Q: What does harmonic transition-state theory on optB88-vdW//rev-vdW-DF2 give for the formation of MoBr4* and NH* from Mo(NH)Br4* on the Mo/N-terminated (001) facet of β-phase Mo2N (remark: the same calculation in rev-vdW-DF2 missed its lab check on barriers; further bonds break past the saddle)?
A: The log₁₀ of the forward rate constant k_f (s⁻¹) at 200 °C is 3.9, the log₁₀ of the forward rate constant k_f (s⁻¹) at 300 °C is 5.7, the log₁₀ of the forward rate constant k_f (s⁻¹) at 400 °C is 6.9 and the log10 k_b (s⁻¹ per site, unit coverages) at 300 °C is -1.4.

Task: estimate the harmonic transition-state theory on r²SCAN+rVV10//rev-vdW-DF2 result for Ta(NH2)Br5(ads) → Ta(NH)Br5(ads) + H(ads) on ε-TaN(10-11) (N termination) (remark: the same calculation in rev-vdW-DF2 missed its lab check on barriers; a lower path, on which other bonds change too, may exist; the barrier may be far too high, as the path may not begin at the reactant's lowest pose).
Answer: log₁₀ of the forward rate constant k_f (s⁻¹) at 200 °C 3.5, log₁₀ of the forward rate constant k_f (s⁻¹) at 300 °C 4.9, log₁₀ of the forward rate constant k_f (s⁻¹) at 400 °C 5.8 and log10 k_b (s⁻¹ per site, unit coverages) at 300 °C -7.2

Task: estimate the harmonic transition-state theory on r²SCAN+rVV10//rev-vdW-DF2 result for the reaction Ti(N(CH3)2)2(NH3)Cl* → Ti(N(CH3)2)2(NH3)* + Cl* on N/Ti-terminated TiN(100) (remark: the same calculation in rev-vdW-DF2 missed its lab check on barriers).
Answer: log₁₀ of the forward rate constant k_f (s⁻¹) at 200 °C 4.2, log₁₀ of the forward rate constant k_f (s⁻¹) at 300 °C 5.7, log₁₀ of the forward rate constant k_f (s⁻¹) at 400 °C 6.8 and log10 k_b (s⁻¹ per site, unit coverages) at 300 °C 11.9

Task: estimate the harmonic transition-state theory on rev-vdW-DF2 result for CH3C(CH)O* → CH3C(C)O* + H* on Mo(110) (remark: this method missed its lab check on barriers).
Answer: log₁₀ of the forward rate constant k_f (s⁻¹) at 200 °C 6.7, log₁₀ of the forward rate constant k_f (s⁻¹) at 300 °C 7.8, log₁₀ of the forward rate constant k_f (s⁻¹) at 400 °C 8.6 and log10 k_b (s⁻¹ per site, unit coverages) at 300 °C 4.3

Q: What does harmonic transition-state theory on RPBE//rev-vdW-DF2 give for CCHCH2CCCH2CHC* → CCHCH2CCCHCHC* + H* on Ir(211)?
A: The log₁₀ of the forward rate constant k_f (s⁻¹) at 200 °C is 9.9, the log₁₀ of the forward rate constant k_f (s⁻¹) at 300 °C is 10.5, the log₁₀ of the forward rate constant k_f (s⁻¹) at 400 °C is 11.0 and the log10 k_b (s⁻¹ per site, unit coverages) at 300 °C is 2.8.

Q: What does harmonic transition-state theory on optB88-vdW//rev-vdW-DF2 give for the reaction W(OH)F4* → WF4* + OH* on W(110) (remark: the same calculation in rev-vdW-DF2 missed its lab check on barriers)?
A: The log₁₀ of the forward rate constant k_f (s⁻¹) at 200 °C is 10.7, the log₁₀ of the forward rate constant k_f (s⁻¹) at 300 °C is 10.9, the log₁₀ of the forward rate constant k_f (s⁻¹) at 400 °C is 11.1 and the log10 k_b (s⁻¹ per site, unit coverages) at 300 °C is 6.9.

Q: What does harmonic transition-state theory on RPBE//rev-vdW-DF2 give for breakdown of Rh(C2H5)(CO)2 already adsorbed on Al/Rh-terminated RhAl(110) into Rh(CO)2* and C2H5*?
A: The log₁₀ of the forward rate constant k_f (s⁻¹) at 200 °C is 6.7, the log₁₀ of the forward rate constant k_f (s⁻¹) at 300 °C is 7.8, the log₁₀ of the forward rate constant k_f (s⁻¹) at 400 °C is 8.6 and the log10 k_b (s⁻¹ per site, unit coverages) at 300 °C is 5.1.

Q: What does harmonic transition-state theory on optB88-vdW//rev-vdW-DF2 give for the surface step Ru(C2H5)* + O* → Ru(CH3CH)* + OH* on the (10-15) face of ruthenium (remark: the same calculation in rev-vdW-DF2 missed its lab check on barriers)?
A: The lg(k_f/s⁻¹) at 200 °C, site-normalised, unit coverages is 1.3, the lg(k_f/s⁻¹) at 300 °C, site-normalised, unit coverages is 3.3, the lg(k_f/s⁻¹) at 400 °C, site-normalised, unit coverages is 4.7 and the log10 k_b (s⁻¹ per site, unit coverages) at 300 °C is 4.0.

Q: What does harmonic transition-state theory on rev-vdW-DF2 give for BBB* → B2* + B* on Rh(211) (remark: this method missed its lab check on barriers; the surface itself rearranges; the saddle has no imaginary mode on a rigid slab)?
A: The log₁₀ of the forward rate constant k_f (s⁻¹) at 200 °C is 10.5, the log₁₀ of the forward rate constant k_f (s⁻¹) at 300 °C is 10.9 and the log₁₀ of the forward rate constant k_f (s⁻¹) at 400 °C is 11.2.

Task: estimate the harmonic transition-state theory on r²SCAN+rVV10//rev-vdW-DF2 result for the reaction Ir(Me-amd)(CO)2* → Ir(CO)2* + Me-amd* on Al/Ir-terminated IrAl(110) (Me-amd: N,N'-dimethylacetamidinate) (remark: the same calculation in rev-vdW-DF2 missed its lab check on barriers).
Answer: log₁₀ of the forward rate constant k_f (s⁻¹) at 200 °C 10.8, log₁₀ of the forward rate constant k_f (s⁻¹) at 300 °C 11.1, log₁₀ of the forward rate constant k_f (s⁻¹) at 400 °C 11.3, log10 k_b (s⁻¹ per site, unit coverages) at 300 °C 6.1 and log10 of the fraction of gas-phase collisions with the surface that lead to reaction at 300 °C 0.0

Q: What does harmonic transition-state theory on rev-vdW-DF2 give for TaI5(ads) → TaI4(ads) + I(ads) on Si-terminated TaSi2(10-12) (remark: this method missed its lab check on barriers; the saddle has no imaginary mode on a rigid slab; the saddle is mainly another motion than the bond's breaking; further bonds break past the saddle)?
A: The log₁₀ of the forward rate constant k_f (s⁻¹) at 200 °C is 11.0, the log₁₀ of the forward rate constant k_f (s⁻¹) at 300 °C is 11.3, the log₁₀ of the forward rate constant k_f (s⁻¹) at 400 °C is 11.5 and the log10 of the fraction of gas-phase collisions with the surface that lead to reaction at 300 °C is 0.0.

Task: estimate the harmonic transition-state theory on r²SCAN+rVV10//rev-vdW-DF2 result for the reaction COH* → CO* + H* on Al/Ni-terminated NiAl(110) (remark: the same calculation in rev-vdW-DF2 missed its lab check on barriers).
Answer: log₁₀ of the forward rate constant k_f (s⁻¹) at 200 °C 4.1, log₁₀ of the forward rate constant k_f (s⁻¹) at 300 °C 5.6, log₁₀ of the forward rate constant k_f (s⁻¹) at 400 °C 6.6 and log10 k_b (s⁻¹ per site, unit coverages) at 300 °C -6.4

Q: What does harmonic transition-state theory on rev-vdW-DF2 give for the reaction Al(CH3CH(CH2)CH3)(CH3O)* → Al(CH3CH(CH2)CH3)* + CH3O* on Al-terminated Al3Ta(110) (remark: this method missed its lab check on barriers)?
A: The log₁₀ of the forward rate constant k_f (s⁻¹) at 200 °C is 3.6, the log₁₀ of the forward rate constant k_f (s⁻¹) at 300 °C is 5.1, the log₁₀ of the forward rate constant k_f (s⁻¹) at 400 °C is 6.1 and the log10 k_b (s⁻¹ per site, unit coverages) at 300 °C is 10.4.

Task: estimate the harmonic transition-state theory on RPBE//rev-vdW-DF2 result for the reaction SiCl2CH3* → SiClCH3* + Cl* on Si-terminated NbSi2(10-12).
Answer: log₁₀ of the forward rate constant k_f (s⁻¹) at 200 °C 9.2, log₁₀ of the forward rate constant k_f (s⁻¹) at 300 °C 9.8, log₁₀ of the forward rate constant k_f (s⁻¹) at 400 °C 10.2 and log10 k_b (s⁻¹ per site, unit coverages) at 300 °C 6.5

Q: What does harmonic transition-state theory on RPBE//rev-vdW-DF2 give for the reaction NiCl2* + SiH3* → NiCl* + SiH3Cl* on Ni-terminated δ-Ni2Si(100) (axes b < a < c) (remark: further bonds break past the saddle)?
A: The lg(k_f/s⁻¹) at 200 °C, site-normalised, unit coverages is 2.7, the lg(k_f/s⁻¹) at 300 °C, site-normalised, unit coverages is 4.6, the lg(k_f/s⁻¹) at 400 °C, site-normalised, unit coverages is 5.9 and the log10 k_b (s⁻¹ per site, unit coverages) at 300 °C is 7.2.

Q: What does harmonic transition-state theory on r²SCAN+rVV10//rev-vdW-DF2 give for cyclo[CH(SiI)CHCHCHCH](ads) → C5H5(ads) + SiI(ads) over Ni/Si-terminated NiSi (111) (remark: the same calculation in rev-vdW-DF2 missed its lab check on barriers; the barrier may be too low, as DFT didn't follow the whole path)?
A: The log₁₀ of the forward rate constant k_f (s⁻¹) at 200 °C is 7.1, the log₁₀ of the forward rate constant k_f (s⁻¹) at 300 °C is 8.3, the log₁₀ of the forward rate constant k_f (s⁻¹) at 400 °C is 9.2 and the log10 k_b (s⁻¹ per site, unit coverages) at 300 °C is -1.3.

Task: estimate the harmonic transition-state theory on r²SCAN+rVV10//rev-vdW-DF2 result for CH3C(N)CHO* → CH3C(N)CO* + H* on Cu(111) (remark: the same calculation in rev-vdW-DF2 missed its lab check on barriers).
Answer: log₁₀ of the forward rate constant k_f (s⁻¹) at 200 °C 4.6, log₁₀ of the forward rate constant k_f (s⁻¹) at 300 °C 6.2, log₁₀ of the forward rate constant k_f (s⁻¹) at 400 °C 7.3 and log10 k_b (s⁻¹ per site, unit coverages) at 300 °C 9.5

Task: estimate the harmonic transition-state theory on rev-vdW-DF2 result for the reaction Ir(cyclo[CCH2CH2CHCHCH2CH2CH])* → Ir* + cyclo[CCH2CH2CHCHCH2CH2CH]* on Si-terminated IrSi(011) (axes b < a < c) (remark: this method missed its lab check on barriers; only an estimate, as no saddle converged).
Answer: log₁₀ of the forward rate constant k_f (s⁻¹) at 200 °C -6.6, log₁₀ of the forward rate constant k_f (s⁻¹) at 300 °C -2.9, log₁₀ of the forward rate constant k_f (s⁻¹) at 400 °C -0.3 and log10 k_b (s⁻¹ per site, unit coverages) at 300 °C 11.2

Q: What does harmonic transition-state theory on rev-vdW-DF2 give for the splitting of MoO(OH)Cl2* into MoOCl2* and OH* on the tetragonal MoSi2(112) surface with silicon as the outermost layer (remark: this method missed its lab check on barriers)?
A: The log₁₀ of the forward rate constant k_f (s⁻¹) at 200 °C is 11.5, the log₁₀ of the forward rate constant k_f (s⁻¹) at 300 °C is 11.8, the log₁₀ of the forward rate constant k_f (s⁻¹) at 400 °C is 11.9 and the log10 k_b (s⁻¹ per site, unit coverages) at 300 °C is 5.8.

Task: estimate the harmonic transition-state theory on RPBE//rev-vdW-DF2 result for SiHI* → SiH* + I* on the Si-terminated C54-TiSi2(111) surface.
Answer: log₁₀ of the forward rate constant k_f (s⁻¹) at 200 °C 8.1, log₁₀ of the forward rate constant k_f (s⁻¹) at 300 °C 8.9, log₁₀ of the forward rate constant k_f (s⁻¹) at 400 °C 9.5 and log10 k_b (s⁻¹ per site, unit coverages) at 300 °C 9.6

Task: estimate the harmonic transition-state theory on optB88-vdW//rev-vdW-DF2 result for CH3NHCH2CH2* → CH3NHCH2CH* + H* on Ni(111) (remark: the same calculation in rev-vdW-DF2 missed its lab check on barriers).
Answer: log₁₀ of the forward rate constant k_f (s⁻¹) at 200 °C 8.0, log₁₀ of the forward rate constant k_f (s⁻¹) at 300 °C 8.9, log₁₀ of the forward rate constant k_f (s⁻¹) at 400 °C 9.5 and log10 k_b (s⁻¹ per site, unit coverages) at 300 °C 7.6

Q: What does harmonic transition-state theory on RPBE//rev-vdW-DF2 give for breakdown of SiH3N(CH3)2 already adsorbed on Co/Si-terminated CoSi(100) into N(CH3)2* and SiH3* (remark: it probably has a faster way to split)?
A: The log₁₀ of the forward rate constant k_f (s⁻¹) at 200 °C is 2.0, the log₁₀ of the forward rate constant k_f (s⁻¹) at 300 °C is 3.9, the log₁₀ of the forward rate constant k_f (s⁻¹) at 400 °C is 5.2, the log10 k_b (s⁻¹ per site, unit coverages) at 300 °C is 3.3 and the log10 of the fraction of gas-phase collisions with the surface that lead to reaction at 300 °C is -7.9.

Q: What does harmonic transition-state theory on RPBE//rev-vdW-DF2 give for the reaction SiCl2N(CH3)2* → N(CH3)2* + SiCl2* on Si-terminated Mo3Si(110)?
A: The log₁₀ of the forward rate constant k_f (s⁻¹) at 200 °C is 7.6, the log₁₀ of the forward rate constant k_f (s⁻¹) at 300 °C is 8.6, the log₁₀ of the forward rate constant k_f (s⁻¹) at 400 °C is 9.3 and the log10 k_b (s⁻¹ per site, unit coverages) at 300 °C is 10.3.

Q: What does harmonic transition-state theory on r²SCAN+rVV10//rev-vdW-DF2 give for AlF2I(ads) → AlF2(ads) + I(ads) on Al-terminated Al3Ti(110) (remark: the same calculation in rev-vdW-DF2 missed its lab check on barriers)?
A: The log₁₀ of the forward rate constant k_f (s⁻¹) at 200 °C is 9.6, the log₁₀ of the forward rate constant k_f (s⁻¹) at 300 °C is 10.2, the log₁₀ of the forward rate constant k_f (s⁻¹) at 400 °C is 10.6, the log10 k_b (s⁻¹ per site, unit coverages) at 300 °C is 11.9 and the log10 of the fraction of gas-phase collisions with the surface that lead to reaction at 300 °C is 0.0.

Q: What does harmonic transition-state theory on rev-vdW-DF2 give for the reaction CpH* → (Cp)* + H* on Si-terminated MnP-type RhSi(011) (axes b < a < c) (remark: this method missed its lab check on barriers)?
A: The log₁₀ of the forward rate constant k_f (s⁻¹) at 200 °C is 3.7, the log₁₀ of the forward rate constant k_f (s⁻¹) at 300 °C is 5.5, the log₁₀ of the forward rate constant k_f (s⁻¹) at 400 °C is 6.7, the log10 k_b (s⁻¹ per site, unit coverages) at 300 °C is 7.4 and the log10 of the fraction of gas-phase collisions with the surface that lead to reaction at 300 °C is 0.0.

Task: estimate the harmonic transition-state theory on optB88-vdW//rev-vdW-DF2 result for the reaction HCl* → Cl* + H* on Al-terminated θ-CuAl2(001) precovered with 9.6 Cl per nm² (simulation cell of 1.46 nm² in the surface plane) (remark: the same calculation in rev-vdW-DF2 missed its lab check on clean surfaces' barriers; the surface itself rearranges; the layer has a lower arrangement that the search missed; may include a further rebuilding of the surface).
Answer: log₁₀ of the forward rate constant k_f (s⁻¹) at 200 °C 6.3, log₁₀ of the forward rate constant k_f (s⁻¹) at 300 °C 7.3 and log₁₀ of the forward rate constant k_f (s⁻¹) at 400 °C 8.0

Task: estimate the harmonic transition-state theory on rev-vdW-DF2 result for the reaction Al(CH3CH(CH3)O)(C2H5)* → Al(CH3CH(CH3)O)* + C2H5* on Al-terminated γ-TiAl(110) (remark: this method missed its lab check on barriers).
Answer: log₁₀ of the forward rate constant k_f (s⁻¹) at 200 °C 4.0, log₁₀ of the forward rate constant k_f (s⁻¹) at 300 °C 5.6, log₁₀ of the forward rate constant k_f (s⁻¹) at 400 °C 6.7 and log10 k_b (s⁻¹ per site, unit coverages) at 300 °C 11.8

Q: What does harmonic transition-state theory on optB88-vdW//rev-vdW-DF2 give for the reaction cyclo[C(CH2CH3)(Si)CHCHCHCH]* → (EtCp)* + Si* on Ru/Si-terminated CsCl-type RuSi(110) (remark: the same calculation in rev-vdW-DF2 missed its lab check on barriers)?
A: The log₁₀ of the forward rate constant k_f (s⁻¹) at 200 °C is 8.3, the log₁₀ of the forward rate constant k_f (s⁻¹) at 300 °C is 9.3, the log₁₀ of the forward rate constant k_f (s⁻¹) at 400 °C is 10.0 and the log10 k_b (s⁻¹ per site, unit coverages) at 300 °C is 9.5.

Task: estimate the harmonic transition-state theory on r²SCAN+rVV10//rev-vdW-DF2 result for the reaction MoCl5* + H* → MoCl4* + HCl* on Si-terminated Mo5Si3(110) (remark: the same calculation in rev-vdW-DF2 missed its lab check on barriers; only an estimate, as no saddle converged; further bonds break past the saddle).
Answer: lg(k_f/s⁻¹) at 200 °C, site-normalised, unit coverages -10.5, lg(k_f/s⁻¹) at 300 °C, site-normalised, unit coverages -6.0 and lg(k_f/s⁻¹) at 400 °C, site-normalised, unit coverages -2.9

Q: What does harmonic transition-state theory on r²SCAN+rVV10//rev-vdW-DF2 give for the reaction Al(Me-amd)* → Al* + Me-amd* on Al-terminated RuAl(100) (Me-amd: N,N'-dimethylacetamidinate) (remark: the same calculation in rev-vdW-DF2 missed its lab check on barriers)?
A: The log₁₀ of the forward rate constant k_f (s⁻¹) at 200 °C is 12.0, the log₁₀ of the forward rate constant k_f (s⁻¹) at 300 °C is 12.3, the log₁₀ of the forward rate constant k_f (s⁻¹) at 400 °C is 12.6 and the log10 k_b (s⁻¹ per site, unit coverages) at 300 °C is 9.2.

Task: estimate the harmonic transition-state theory on optB88-vdW//rev-vdW-DF2 result for Cl transfer from Al(Me-amd)Cl* to the Al/Sc-terminated Al3Sc(111) surface to give Al(Me-amd)* and Cl* (Me-amd: N,N'-dimethylacetamidinate) (remark: the same calculation in rev-vdW-DF2 missed its lab check on barriers).
Answer: log₁₀ of the forward rate constant k_f (s⁻¹) at 200 °C 9.0, log₁₀ of the forward rate constant k_f (s⁻¹) at 300 °C 9.5, log₁₀ of the forward rate constant k_f (s⁻¹) at 400 °C 9.9 and log10 k_b (s⁻¹ per site, unit coverages) at 300 °C 13.1